DFT results

amorphous In-Ga-Zn-O (In:Ga:Zn = 1:3:2), Ga atom (bonded to 4 O; 3.93 Å from the defect) at an O vacancy (charge 0; the missing O was bonded to 1 In, 1 Ga and 1 Zn; nearest metals Zn at 1.7 Å, In at 2.0 Å, Ga at 2.6 Å, Zn at 3.2 Å and Ga at 3.6 Å)
functional: HSE06 on r2SCAN geometries
remark: such values missed their lab check; a learned potential made the glass
C_Q(⁷¹Ga): 10.2 MHz

non-crystalline InGaZnO4, In atom (bonded to 5 O; 3.78 Å from the defect) at interstitial H (charge -1; as H on metal; nearest metals In at 1.9 Å, In at 2.0 Å, Zn at 3.3 Å, Zn at 3.3 Å and Ga at 3.3 Å)
functional: HSE06 on r2SCAN geometries
remark: such values missed their lab check, which had only other elements; a learned potential made the glass; usually not the lowest form at this charge
quadrupole coupling constant C_Q of ¹¹⁵In: -319 MHz

HCOOH* dissociation into HCO* and OH* on Cl-precovered Rh(111) (6.0 Cl/nm²), 1.01 nm² cell
functional: harmonic transition-state theory on r2SCAN+rVV10//rev-vdW-DF2
remark: the same calculation in rev-vdW-DF2 missed its lab check on clean surfaces' barriers; the barrier may be too high, as the path starts above the reactants' lowest state; the slab's lower magnetic state isn't used
log₁₀ of the forward rate constant kf (s⁻¹) at 200 °C: 0.1
log₁₀ of the forward rate constant kf (s⁻¹) at 300 °C: 2.2
log₁₀ of the forward rate constant kf (s⁻¹) at 400 °C: 3.7
log10(k_rev/s⁻¹) at 300 °C, per site at unit coverages: 7.1
log₁₀ of the reaction probability per gas-surface collision at 300 °C, without blocking by the layer: -6.9

wurtzite ZnO (space group P63mc), Si on Zn's site, in its lowest form at each charge
functional: HSE06
remark: not checked against measurements
min eig(Pij), elastic dipole tensor, q = +2, EF − E_VBM = 0 (positive for expansion): -0.1 eV
intermediate principal component of the defect elastic dipole in charge state +2, Fermi energy at the valence-band maximum, positive for a defect that expands the host: 1.9 eV
maximum eigenvalue of the elastic dipole tensor Pij for q = +2 and EF = E_VBM (positive = expansive): 1.9 eV

an isolated pair of neutral Kr and Tc atoms, lowest electronic state found, head-on collision, by centre-of-mass energy
functional: scalar-relativistic r2SCAN
remark: not checked against measurements; r2SCAN's free Tc atom has a configuration that isn't the lowest in CCSD(T)
r_min(E = 1 eV): 2.357 Å
r_min(E = 3 eV): 2.059 Å
r_min(E = 10 eV): 1.721 Å
r_min(E = 30 eV): 1.445 Å
r_min(E = 100 eV): 1.151 Å
r_min(E = 300 eV): 0.901 Å

ZrO2 in the polar orthorhombic Pca2_1 structure with Al replacing 6.25% of the cations and O vacancies on 1.56% (compensating) and 1.56% (uncompensated) of the O sites, stress-free, one quasi-random Zr30Al2O62 cell, uniform polarization reversal with oxygen crossing the cation planes, through Pbcm
functional: r2SCAN+rVV10
remark: this method missed its lab check; real films switch at far lower fields
intrinsic switching field from the maximum slope of the energy path, forward: 15.0 MV/cm
theoretical intrinsic coercivity from the steepest slope of the polarization-reversal path, backward: 12.0 MV/cm

As dangling bond (backed by one Al, one Ga and one In) with added F near the interface of Al2O3 on As-terminated In0.5Ga0.5As(001), 0.8 Å into the In0.5Ga0.5As from interface 2, the lower As-terminated (001) face of In0.5Ga0.5As against Al2O3
functional: HSE06
remark: one site in one model; the site was built around H, so may be tight; a lower structure may be missing; the passivant doesn't stay bonded at the defect; the defect moves or rebonds away from this site; not checked against measurements
binding energy (positive if bound) relative to interstitial F 8.6 Å into the In0.5Ga0.5As (Fermi level at the CBM of In0.5Ga0.5As): 1.48 eV

hydroxylated (-111) surface of monoclinic ZrO2, bearing 4.5 bridging OH groups per square nanometre, reaction O-H* + SiH2(NEt2)2 → O-SiH2(NEt2)* + HNEt2 (first ligand exchange), 1.33 nm² cell
functional: HSE06-D3(BJ)//r2SCAN+rVV10
remark: r2SCAN+rVV10 missed its lab check on barriers; a higher saddle may lie on the way; the by-product is still bonded
activation energy of the reverse reaction starting from the adsorbed products: 0.01 eV

RhSi (space group P213), free-standing wire, 0.46 nm across and running along [100],, 6 atoms per repeat, as Rh3Si3, 300 K, current along the wire
functional: PBEsol + non-self-consistent spin-orbit coupling on rescaled r2SCAN geometries
remark: not checked against measurements; partly reconstructed from the ideal cut
conductance in the ballistic limit: 3.00 G₀
G_ballistic/A: 1.42 ×10¹⁵ S/m²
ballistic conductance per unit area normalised by its bulk value: 14.9
electrical conductivity normalized to the bulk value for the same constant relaxation time: 29.0

amorphous Ta2O5 with 4.7 OH per nm², tricarbonyl(trimethylenemethane)ruthenium adsorbed on a full inhibitor layer of acetic acid (bound by AcOH + OH* → C2H3O2* + H2O; 3.9 per nm²), 1.27 nm² cell
functional: rev-vdW-DF2//r2SCAN+rVV10
remark: not checked against measurements; one patch of a glass that a learned potential made; the slab has a lower form
molecular ΔE_ads (negative for binding): -0.65 eV

Rh_2/WC(0001)-W (clean surface, W-terminated), lowest form found, unreacted with the surface
functional: PBEsol
remark: the same calculation in r2SCAN+rVV10 missed its lab check
binding energy per atom relative to isolated adatoms (positive = bound): 0.05 eV
energy required to detach a single atom from the cluster onto the bare surface as an isolated adatom: 0.09 eV
formation energy per atom relative to the bulk metal: -0.11 eV
Eb = (E_slab + n E_atom − E_cluster/slab)/n: 6.78 eV

molybdenum substituted for silicon at the Σ11 (113)[1-10] symmetrical tilt grain boundary in fluorite-structured CoSi2, most stable site, one solute atom per 0.94 nm²
functional: r²SCAN
nearest Co neighbor distance of the Mo solute: 2.32 Å
nearest Si neighbor distance of the Mo solute: 2.57 Å
Bader charge of the Mo solute: 0.76 e
Voronoi volume VV of solute Mo: 14.3 Å^3

polar o-phase (Pca21) Hf0.5Zr0.5O2 (001) film with 6 layers of metal ions and vacuum on both sides, polar axis c, Hf and Zr in alternate planes, 1×2 cell, with 2 × (OH⁻ added on the positive face and H⁺ added on the negative face), doped with 2 Y for Hf and 1 O vacancy per 53 Å² cell, dopants in the middle layers
functional: LDA on r2SCAN+rVV10 geometries
remark: not checked against measurements; the doped film is only metastable; includes a lasting rearrangement of the host; sensitive to the arrangement of H; its sign can depend on which middle layer the dopants took
vacuum-level offset of the doped film minus that of the undoped film (positively polarized surface relative to negatively polarized surface): -0.73 eV

2H-MoS2 (space group P63/mmc), interstitial Co
functional: r2SCAN+rVV10 with HSE06 band edges
remark: a lower state may be missing
upper limit of the stable charge-state range: 1 e
lowest stable net charge: -1 e

the gas-phase dissociative electron attachment e⁻ + TMDSO → CH3SiHOSiH(CH3)2⁻ + CH3, parent molecule: 1,1,3,3-tetramethyldisiloxane
functional: PBE0-D3(BJ)//ωB97X-D3(BJ)
remark: not checked against measurements
thermochemical onset at 0 K: 2.79 eV

amorphous SiO2 film surface with an areal OH density of 4.1/nm², reaction [C5H9O2]* + Hf(NMe2)4 → NMe2* + [C5H9O2]Hf(NMe2)3 (Hf(NMe2)4 = tetrakis(dimethylamido)hafnium) at a full inhibitor layer of pivalic acid (bound by tBuCOOH + OH* → C5H9O2* + H2O; 2.8 per nm²), less one molecule per cell,, 1.45 nm² cell
functional: HSE06-D3(BJ)//r2SCAN+rVV10
remark: not checked against measurements; one patch of a glass that a learned potential made; the separated products may be too high; the slab has a lower form
reaction energy from the separated reactants to the separated products: -0.62 eV

the reaction WOCl4* + SiCl3* → WOCl3* + SiCl4* on Si-terminated tetragonal WSi2(112)
functional: harmonic transition-state theory on rev-vdW-DF2
remark: this method missed its lab check on barriers; a lower path, on which other bonds change too, may exist; the barrier may be far too high, as the path may not begin at the reactant's lowest pose; further bonds break past the saddle
log10 of the forward rate constant in site⁻¹ s⁻¹ at 200 °C and unit coverages: -13.6
log10 of the forward rate constant in site⁻¹ s⁻¹ at 300 °C and unit coverages: -9.0
log10 of the forward rate constant in site⁻¹ s⁻¹ at 400 °C and unit coverages: -5.8

Bi3Se4 (space group R-3m), r2SCAN structure
functional: LAK
remark: without dispersion, so weakly bound layers or chains may lie too far apart
⟨vF⟩: 5.47 ×10⁵ m/s

amorphous In-Zn-O with In:Zn = 2:1, O atom (bonded to 4 In; 3.52 Å from the defect) at interstitial H (charge -1; as H on metal; nearest metals In at 1.9 Å, In at 2.1 Å, In at 3.6 Å, In at 3.7 Å and In at 3.8 Å)
functional: LAK on r2SCAN geometries
remark: such values missed their lab check; a learned potential made the glass; usually not the lowest form at this charge
¹⁷O quadrupole coupling C_Q (eQV_zz/h): 1.06 MHz

the aqueous cleavage of the Ga-P bond of GaCl2(H2O)-PH2 (a cluster model of GaP) by HF, 3 further explicit waters, etchant at 1 mol/L, a path on which the metal first binds the new group
functional: ωB97M-V/SMD//B3LYP-D4
remark: this method missed its lab check; in ωB97M-V/SMD it lies below a neighboring minimum, so is no barrier from that side; includes the metal's uptake of water; the metal may hold too few waters
free energy of the third transition state (Ga-P bond breaking) with respect to the isolated reactants at 25 °C: -10.1 kJ mol⁻¹

surface reaction CH2COH_ads → CH2CO_ads + H_ads on single-crystal Ir(111)
functional: RPBE//rev-vdW-DF2
remark: not checked against measurements
surface reaction energy ΔE, each adsorbate in its own cell: 0.11 eV

amorphous Si36N22C28H54 (SiCN:H, [H] = 39 at.%), reaction Si-CH3 + H2O → Si-OH + CH4 of one molecule with one Si-CH3 bond, at the bond with the lowest transition state found
functional: rev-vdW-DF2 on r2SCAN+rVV10 geometries
remark: barely checked against measurements; the glass is a bond-switching model; probably about 0.2 eV too low, to judge by coupled cluster on molecules
activation energy Ea from the lowest-energy pre-reaction state at the bond: 1.82 eV

monoclinic (P21/c) HfO2 with La on 6.25% of the cation sites, Gd on 6.25% of the cation sites and compensating vacancies on 3.12% of the O sites, stress-free, one quasi-random Hf28La2Gd2O62 cell
functional: r2SCAN+rVV10
effective number of nearest neighbors of O: 3.3
mean O bond length: 2.135 Å

Ce-doped t-ZrO2 (P42/nmc, 37.5% Ce on cation sites), stress-free, one quasi-random Zr20Ce12O64 cell
functional: r²SCAN
remark: the same calculation in r2SCAN+rVV10 missed its lab check; the antipolar phase is strongly distorted
energy relative to the antipolar Pbca phase: -33.1 meV per formula unit

bare TiN (100) substrate, O atom (in C8H10O2Ru; bonded to C, and to Ti of the surface; O-C 1.19 Å, O-surface Ti 2.24 Å) of the adsorbed product of the step Ru(dmbd)(CO)3 → Ru(dmbd)(CO)2* + CO* (dmbd = 2,3-dimethylbutadiene), coverage 0.86 per nm²
functional: r2SCAN+rVV10
remark: the product may have lower forms
height above the topmost non-hydrogen atom of the adsorbate-free surface: 2.2 Å

exit-channel complex of the protolysis RuOF4(g) + N2H4(g) → RuO(NH2NH)F3(g) + HF(g), singlet
functional: PW6B95-D3(BJ)//ωB97X-D3(BJ)
remark: not checked against measurements; spin-contaminated
enthalpy relative to the separated reactants at 298 K: -184.0 kJ mol⁻¹

tetragonal BaTiO3(001) film (space group P4mm) between two short-circuited SrO-terminated SrRuO3(001) electrodes, 17 cation planes thick, ending in TiO2, at -3% biaxial strain, cubic perovskite SrRuO3 strained to fit the film, abrupt single-domain model
functional: r2SCAN+rVV10
remark: not checked against measurements; sensitive to spin; carriers spilled into the film in r2SCAN+rVV10, so barriers and fields reflect a pinned band edge, not the interface
electric displacement D at the film center: 40.5 μC cm⁻²

V_In with 2 added H near the a-Al2O3/a-In3GaZn2O8 interface, 2.3 Å into the amorphous In3GaZn2O8 from interface 1
functional: TASK
remark: one site in one model; one charge is only metastable; the glass itself may hold the carrier; the same calculation in HSE06 missed its lab check
thermodynamic transition level ε(+2/+1) relative to the valence band maximum of amorphous In3GaZn2O8: -0.14 eV
thermodynamic transition level ε(0/-1) relative to the valence band maximum of amorphous In3GaZn2O8: -0.22 eV

single O2 molecule in an interstitial position in amorphous 1:3 In-Zn oxide, at a site beside a void where it rests at charge 0 as a triplet O2 molecule, with O bonded to Zn at 2.36 Å, and O bonded to Zn at 2.31 Å
functional: HSE06 (relaxed in HSE06)
remark: a learned potential made the glass; not checked against measurements, and a related check on crystals missed; one site in one model
transition level ε(2−/1−) measured down from the CBM: 0.58 eV

gaseous TeMe2
functional: PBE0-D3(BJ)
r(Te-C) between the central atom and the ligand: 2.135 Å
IAO partial charge of the central Te atom: 0.29 e
net atomic charge of the central tellurium atom by Bader partitioning: 0.43 e

solid Cu(C5H2F7N2)2 (C5H2F7N2 has SMILES N=C(C(F)=C([NH-])C(F)(F)F)C(F)(F)F), molecular crystal, space group P-1, 4 formula units per primitive cell
functional: rev-vdW-DF2
crystal density: 2.187 g/cm³

gaseous HfCl3I, name: trichloroiodohafnium
functional: ωB97M-V without VV10//ωB97X-D3(BJ)
total dipole moment: 0.35 D